When InSc2Ni (space group P4/mmm) is calculated with HSE, the average DOS within approximately ±0.2 eV of the Fermi level is 0.272 states/eV per atom and the mean Fermi velocity ⟨v_F⟩ is 8.828 10⁵ m/s. When MoCo2NiSi5 (space group Cm) is calculated with r²SCAN, the average DOS within approximately ±0.2 eV of the Fermi level is 0.090 states/eV per atom.